DFT results

r2SCAN on r2SCAN+rVV10 geometries predicts that a surface Ru atom (bonded to O and 9 Ru, and to Mo of the adsorbate; 1.3 Å below the adsorbate-free surface's top heavy atom) beside intact adsorbed Mo(NtBu)2(NMe2)2 on 0.25 ML O(hcp)/Ru(0001)-(2×2) (adsorbate coverage of 0.57 per nm²) has a ground-state Bader charge of Ru of 0.05 e and a net Bader charge of the core-ionized ruthenium atom, core-hole charge included of -0.26 e.